First-principles data

crystal	case	method	remark	impurity–vacancy binding energy with a neighboring V_Hf (positive values mean attraction) [eV]
Nb_Hf substitutional defect in amorphous Hf41Si11N48	sample mean, one value per site	r2SCAN	not checked against measurements; a learned potential made the glass; sites were chosen for an easy hop of the host's atom	-0.31